## amorphous Ga-Zn oxide (Ga:Zn = 5:1), Ga atom (bonded to 5 O; 3.47 Å from the defect) at interstitial H (charge -1; as a hydroxyl; nearest metals Ga at 2.4 Å, Ga at 2.5 Å, Zn at 2.8 Å, Ga at 2.9 Å and Ga at 3.0 Å)
LAK on r²SCAN geometries results
remark: such values missed their lab check; a learned potential made the glass; metals trap two of the electrons; includes a lasting rearrangement of the glass
gallium-71 quadrupolar coupling C_Q: 7.1 MHz

## amorphous In-Ga oxide (In:Ga = 1:2), Ga atom (neighbours O at 1.81, 1.95 and 1.96 Å; H at 1.51 Å; nearest metal Ga at 2.79 Å; 1.51 Å from the defect) at an O vacancy with one H 3.4 Å away (charge +1; as H on metal; the missing O was bonded to 1 In and 3 Ga; the metals nearest to the vacant site are Ga at 1.8 Å, Ga at 2.0 Å, Ga at 2.2 Å, In at 2.7 Å and Ga at 3.3 Å)
LAK on r²SCAN geometries results
remark: such values missed their lab check; a learned potential made the glass
gallium-71 quadrupolar coupling C_Q: -45.9 MHz
asymmetry parameter η of the electric field gradient tensor: 0.50

## amorphous GaZnO_x (Ga/Zn = 1/1), Ga atom (bonded to 4 O; 3.85 Å from the defect) at interstitial H (charge -1; as H on metal; nearest metals Zn at 1.6 Å, Zn at 1.8 Å, Ga at 3.1 Å, Ga at 3.1 Å and Zn at 3.3 Å)
HSE06 on r²SCAN geometries results
remark: such values missed their lab check; a learned potential made the glass; usually not the lowest form at this charge; the sign means little, as η is near 1
gallium-71 quadrupolar coupling C_Q: -7.6 MHz

## amorphous InGaO_x (In/Ga = 1/5), Ga atom (bonded to 4 O; 3.70 Å from the defect) at interstitial H (charge -1; as H on metal; nearest metals Ga at 1.6 Å, Ga at 2.9 Å, In at 3.4 Å, In at 3.4 Å and Ga at 3.5 Å)
LAK on r²SCAN geometries results
remark: such values missed their lab check; a learned potential made the glass; usually not the lowest form at this charge
gallium-71 quadrupolar coupling C_Q: 11.5 MHz

## amorphous GaZnO_x (Ga/Zn = 2/1), Ga atom (bonded to 4 O; 3.88 Å from the defect) at interstitial H (charge -1; as a hydroxyl; nearest metals Ga at 2.4 Å, Zn at 2.6 Å, Zn at 2.7 Å, Zn at 3.1 Å and Ga at 3.2 Å)
DFT (r2SCAN) results
remark: such values missed their lab check; a learned potential made the glass; metals trap two of the electrons
gallium-71 quadrupolar coupling C_Q: -7.1 MHz
asymmetry parameter η of the electric field gradient tensor: 0.43

## InGaZnO$_{4}$ (amorphous, quench rate = 3 K/ps), Ga atom (bonded to 4 O; 2.75 Å from the defect) at an O vacancy with one H 2.2 Å away (charge -1; as H on metal; the missing O was bonded to 1 In, 1 Ga and 2 Zn; the metals nearest to the vacant site are Ga at 1.7 Å, Zn at 1.8 Å, Zn at 2.3 Å, In at 2.4 Å and Zn at 2.9 Å)
HSE06 on r²SCAN geometries results
remark: such values missed their lab check; a learned potential made the glass; metals trap two of the electrons, and in HSE06 such forms are almost never as stable as charge +1
gallium-71 quadrupolar coupling C_Q: -8.7 MHz